Task: estimate the r2SCAN result for a random alloy of Fe0.75Cd0.25Pt in P4/mmm.
Answer: V/N 14.8 Å^3/atom